According to HSE06 hybrid DFT, Cr on Mg's site in amorphous MgAl2O4 (mean over sites) (remark: this method failed its lab check; a learned potential made the glass) has a transition level above valence band (+2/+1) of 0.95 eV, a transition level below conduction band (+2/+1) of 4.23 eV, a transition level above valence band (+1/0) of 2.82 eV, a transition level below conduction band (+1/0) of 2.36 eV, a transition level above valence band (+3/+1) of 0.53 eV and a transition level below conduction band (+3/+1) of 4.65 eV. According to PBE0, Ca on La's site next to Mg on Al's site in rhombohedral LaAlO3 in R-3c (remark: a level of Ca_La–Mg_Al may be missing) has a transition level above valence band (0/-2) of 1.06 eV. According to r2SCAN with HSE06 band edges, a nitrogen antisite on the tungsten site (N_W) in ScWN3 in R3c has a transition level above valence band (+1/-1) of 1.53 eV, a transition level below conduction band (+1/-1) of 0.91 eV, a transition level above valence band (-1/-3) of 2.08 eV and a transition level below conduction band (-1/-3) of 0.36 eV. According to PBE0, Ge on Zr's site next to Si on Zr's site in monoclinic ZrO2 in P21/c (remark: some electrons of Ge_Zr–Si_Zr(-4) may be the host's own; a level of Ge_Zr–Si_Zr may be missing) has a transition level above valence band (-2/-4) of 5.67 eV. According to DD-RSH-CAM, Se on Te's site in Ge2TeSe in R3m (remark: further charges may be stable) has a transition level above valence band (0/-2) of 0.28 eV and a transition level below conduction band (0/-2) of 0.09 eV. At the DD-RSH-CAM level, manganese at the scandium position (Mn_Sc) in AgScS2 in P-3m1 shows a transition level above valence band (0/-1) of 0.20 eV and a transition level below conduction band (0/-1) of 2.01 eV. At the HSE06 hybrid DFT level, an indium vacancy (V_In) in ZnInGeAs3 in Cm (remark: further charges may be stable) shows a transition level above valence band (+1/-1) of 0.26 eV and a transition level below conduction band (+1/-1) of 0.05 eV. According to HSE06 hybrid DFT, F on Se's site in skippenite (Bi2TeSe2) in R-3m (remark: further charges may be stable) has a transition level above valence band (+1/-1) of 1.16 eV and a transition level below conduction band (+1/-1) of 0.03 eV. At the r2SCAN with HSE06 band edges level, niobium at the zirconium position (Nb_Zr) in orthorhombic perovskite strontium zirconate in Pnma (remark: further charges may be stable) shows a transition level above valence band (+1/0) of 4.51 eV, a transition level below conduction band (+1/0) of 0.80 eV, a transition level above valence band (0/-1) of 4.79 eV, a transition level below conduction band (0/-1) of 0.52 eV, a transition level above valence band (-1/-2) of 5.10 eV and a transition level below conduction band (-1/-2) of 0.21 eV. At the HSE06 hybrid DFT level, In on Te's site in CuInTe2 in I-42d (remark: further charges may be stable) shows a transition level above valence band (0/-1) of 0.64 eV and a transition level below conduction band (0/-1) of 0.39 eV. At the r2SCAN with HSE06 band edges level, the gallium self-interstitial (Ga_i) in K2LiGaF6 in Fm-3m (remark: further charges may be stable) shows a transition level above valence band (+1/-1) of 6.91 eV and a transition level below conduction band (+1/-1) of 2.12 eV. At the HSE06 hybrid DFT level, the rhodium self-interstitial (Rh_i) in rhodium(III) oxide(II) shows a transition level above valence band (+3/+2) of 0.44 eV and a transition level below conduction band (+3/+2) of 2.10 eV. At the r2SCAN with HSE06 band edges level, F on O's site in BaV8O21 in P-1 (site 2i at 0.32 0.69 0.74) (remark: further charges may be stable) shows a transition level above valence band (+1/0) of 2.37 eV. At the DD-RSH-CAM level, hydrogen in an interstitial position (H_i) in sulvanite (Cu3VS4) shows a transition level above valence band (+1/0) of 0.27 eV. At the DD-RSH-CAM level, a germanium antisite on the arsenic site (Ge_As) in chalcopyrite BeGeAs2 shows a transition level above valence band (0/-1) of 0.23 eV and a transition level below conduction band (0/-1) of 1.06 eV. At the HSE06 hybrid DFT level, hydrogen in an interstitial position (H_i) in BeZnSn2As4 in I-4 shows a transition level above valence band (+1/-1) of 0.81 eV and a transition level below conduction band (+1/-1) of 0.34 eV. At the HSE06 hybrid DFT level, oxygen in an interstitial position (O_i) in rhombohedral germanium telluride (remark: further charges may be stable) shows a transition level above valence band (0/-2) of 0.10 eV and a transition level below conduction band (0/-2) of 0.62 eV. At the r2SCAN with HSE06 band edges level, the niobium self-interstitial (Nb_i) in Mg3Nb2O8 in Cmce shows a transition level above valence band (-2/-3) of 5.85 eV and a transition level below conduction band (-2/-3) of 0.26 eV. According to r2SCAN with HSE06 band edges, aluminum at the germanium position (Al_Ge) in CdPtGeO5 in C2/c has a transition level above valence band (0/-1) of 0.16 eV and a transition level below conduction band (0/-1) of 2.20 eV. According to r2SCAN+rVV10 with HSE06 band edges, germanium at the arsenic position (Ge_As) in As2TeSe2 in C2/m (Wyck. 4i, x/a = 0.3, y/b = 0, z/c = 0.86) has a transition level above valence band (+1/0) of 0.30 eV, a transition level below conduction band (+1/0) of 0.70 eV, a transition level above valence band (0/-1) of 0.39 eV and a transition level below conduction band (0/-1) of 0.61 eV. According to r2SCAN+rVV10 with HSE06 band edges, manganese at the tin position (Mn_Sn) in Cu2CdSnTeSe3 in Cm (remark: further charges may be stable) has a transition level above valence band (0/-2) of 0.49 eV and a transition level below conduction band (0/-2) of 0.10 eV. According to DD-RSH-CAM, nitrogen at the sulfur position (N_S) in KBi2CuS4 in Cmc21 (4a (0, 0.27, 0.64)) (remark: further charges may be stable) has a transition level above valence band (0/-1) of 0.97 eV and a transition level below conduction band (0/-1) of 0.67 eV. According to HSE06 hybrid DFT, nitrogen at the antimony position (N_Sb) in IrSb2 in P21/c (Wyckoff position 4e at (0.16, 0.64, 0.32)) (remark: further charges may be stable) has a transition level above valence band (+2/+1) of 0.08 eV, a transition level below conduction band (+2/+1) of 0.68 eV, a transition level above valence band (+1/0) of 0.25 eV, a transition level below conduction band (+1/0) of 0.51 eV, a transition level above valence band (0/-2) of 0.58 eV and a transition level below conduction band (0/-2) of 0.18 eV. According to r2SCAN with HSE06 band edges, the nitrogen self-interstitial (N_i) in BaSiN2 in Cmce has a transition level above valence band (+2/+1) of 0.16 eV, a transition level below conduction band (+2/+1) of 3.96 eV, a transition level above valence band (+1/0) of 0.92 eV and a transition level below conduction band (+1/0) of 3.21 eV. At the HSE06 hybrid DFT level, hydrogen in an interstitial position (H_i) in IrSbAs in P21/c shows a transition level above valence band (+1/-1) of 1.09 eV and a transition level below conduction band (+1/-1) of 0.19 eV. At the HSE06 hybrid DFT level, bromine at the sulfur position (Br_S) in 1T-platinum disulfide shows a transition level above valence band (+1/0) of 0.73 eV and a transition level below conduction band (+1/0) of 0.50 eV. At the HSE06 hybrid DFT level, a sulfur antisite on the arsenic site (S_As) in orthorhombic Cu3AsS4 (remark: further charges may be stable) shows a transition level above valence band (0/-1) of 0.49 eV and a transition level below conduction band (0/-1) of 0.45 eV. At the r2SCAN with HSE06 band edges level, a cadmium vacancy (V_Cd) in Cd5OS4 in I-4m2 (Wyckoff position 4e at (0, 0, 0.22)) (remark: further charges may be stable) shows a transition level above valence band (-1/-2) of 1.25 eV and a transition level below conduction band (-1/-2) of 0.50 eV. According to HSE06 hybrid DFT, hydrogen in an interstitial position (H_i) in SbSiTe3 in R-3 has a transition level above valence band (+1/-1) of 0.13 eV and a transition level below conduction band (+1/-1) of 0.80 eV. According to HSE06 hybrid DFT, Sn on As's site in SbAsTeSe2 in R3m (remark: further charges may be stable) has a transition level above valence band (+1/-1) of 0.18 eV and a transition level below conduction band (+1/-1) of 0.30 eV. According to HSE06 hybrid DFT, silicon at the nitrogen position (Si_N) in MgB9N in R-3m has a transition level above valence band (+1/0) of 1.04 eV, a transition level below conduction band (+1/0) of 1.33 eV, a transition level above valence band (0/-1) of 2.00 eV and a transition level below conduction band (0/-1) of 0.37 eV. At the DD-RSH-CAM level, hydrogen in an interstitial position (H_i) in SrMg2Sb2 in P-3m1 shows a transition level above valence band (+1/-1) of 0.61 eV and a transition level below conduction band (+1/-1) of 1.00 eV.